Simulation summary

1. Ba2Zn3HgAl2Ge2 in C2: PET-OMat-S (machine-learned potential) G_H 28.46 GPa, Young's modulus E in the Hill approximation 70.93 GPa, maximum zone-centre vibrational frequency of the computational cell 237.4 cm^-1, ΔH_mix relative to BaZn2AlGe (Imm2) and BaHg2AlGe (Imm2) -16.67 meV per atom, Poisson's ratio from the Hill-averaged bulk and shear moduli 0.246, longitudinal sound velocity v_l (polycrystalline) 3.695 km s⁻¹
2. Nb2Cr3Mo in R-3m: r2SCAN density of electronic states g(E) within roughly 0.4 eV on either side of the Fermi level 1.050 states/eV per atom, ΔH_mix relative to NbCr2 (Fd-3m) and NbMo2 (Fd-3m) 24.72 meV per atom
3. Y2ScIn2 in P4/mbm, (101) surface, 7.6 Å film: r2SCAN ⟨d_NN⟩ 3.018 Å, separation of the film's two opposite outermost atomic planes 6.410 Å, minimum nearest-neighbour distance 2.868 Å
4. Pd3Ag2Al in C2/m, neutral Pd vacancy (13-fold site), 36-atom cell: r2SCAN mean outward NN displacement Δr around the defect -0.031 Å, maximum change in position of a host atom 0.274 Å
5. BaNiSn2 in R-3m: r²SCAN+rVV10 E_f -0.5 eV per atom
6. MgYAlGe2 in P3m1, (11-20) surface, slab thickness = 4.2 Å: HISS E_vac − E_CBM 3.3 eV
7. SnGe14C in P3m1, neutral native C interstitial, 48-atom supercell, elemental reference states: HSE06 (remark: doubtful: it includes the strain energy of another functional's geometry) defect formation energy -0.2 eV
8. Ca2Ir4Ga3Sn in P-4m2, neutral native Ga interstitial, 30-atom supercell, elemental reference states: r2SCAN defect formation energy 0.7 eV
9. Lu2TiO5 in Cmcm: HSE06 calculated lowest direct band-gap energy E_dir 4.943 eV
10. CePtIn in P-62m: mBEEF (remark: doubtful: the average over energy may be far from the value at the Fermi level itself, and can even change the other way) density of electronic states g(E) within roughly 0.4 eV on either side of the Fermi level 3.183 states/eV per atom
11. CaPt3P in C2/m, neutral Pt vacancy (12-fold site), 30-atom cell, from the pure elements: PBEsol defect formation energy 1.5 eV
12. VPd in Pnma: PBEsol (remark: without LO-TO splitting) highest-frequency Γ mode without LO–TO splitting 257 cm^-1
13. cubic potassium tantalate, As substitutional on Ta, x_As = 12.5%: PBEsol 50th-percentile optical transition energy 6.003 eV
14. WCo8 in I4/mmm: LDA total magnetic moment per atom 1.0 Bohr magnetons per atom
15. PdCo2Ge2 in P4/mbm, (100) surface, slab thickness = 10.2 Å: PBEsol surface energy σ 2.0 J m-2
16. Pb3SSeTe in C2/m, (100) surface, 6.5 Å film: HISS calculated lowest direct band-gap energy E_dir 0.909 eV
17. ZrTiV2N4 in R3m: LDA density of electronic states g(E) within roughly 0.4 eV on either side of the Fermi level 0.625 states/eV per atom
18. hexagonal yttrium indium oxide in P6_3cm, Cu substitutional on In, 1/6 substitution: r2SCAN ΔE_sub 3.5 eV
19. In5AlP2As4 in P3m1, neutral P vacancy (next to 4 In), 48-atom supercell, elemental reference states: PBEsol defect formation energy 2.2 eV
20. Ca5RhPd4 in P4/mmm: PBEsol E_f -0.5 eV per atom
21. VMo6 in R-3m, (0001) surface, slab thickness = 18.8 Å: r²SCAN+SOC calculated energy band gap 0.0 eV
22. BaTeS3 in Pnma: mBEEF 50th-percentile optical transition energy 4.820 eV
23. Zr3N2 in R-3c, (0001) surface, slab thickness = 5.2 Å: PBEsol electron work function 4.5 eV
24. CoPdZn2 in P4/mmm, (110) surface, slab thickness = 4.1 Å: r2SCAN electron work function 4.4 eV
25. Cs2ZnS2 in Ibam, neutral Cs vacancy, 30-atom cell: r2SCAN cell spin magnetic moment 1 μB, largest on-site spin moment 0.275 μB
26. Nb2Se in P4/nmm, sheet, 1 layer: r²SCAN-L density of electronic states g(E) within roughly 0.2 eV on either side of the Fermi level 0.652 states/eV per atom
27. CsCl-type PdIn, Ta substitutional on In, 1/16 substitution: PBEsol ΔE_sub 1.2 eV
28. RbMgCrF6 in P312: PBEsol+U largest on-site spin moment 2.817 μB
29. MgAg2SiTe4 in I-42m, (100) surface, slab thickness = 15.7 Å: HSE06 calculated energy band gap 1.2 eV
30. WCuAl in P3_112, (0001) surface, slab thickness = 6.4 Å: r2SCAN ⟨d_NN⟩ 2.593 Å, separation of the film's two opposite outermost atomic planes 4.650 Å, minimum nearest-neighbour distance 2.485 Å
31. Ag6Zn6Sn in C2/m, Cu substituting for Ag (site 3 of 3), 1 in 12: LDA (remark: doubtful: the cells may differ in a second way, such as a distortion that only some of them made, so their differences needn't come from the stated change) density of electronic states g(E) within roughly 0.4 eV on either side of the Fermi level 0.276 states/eV per atom
32. SrCuNiF6 in C2, neutral F vacancy (site 3 of 3), 27-atom supercell, elemental reference states: r²SCAN+rVV10 defect formation energy 4.5 eV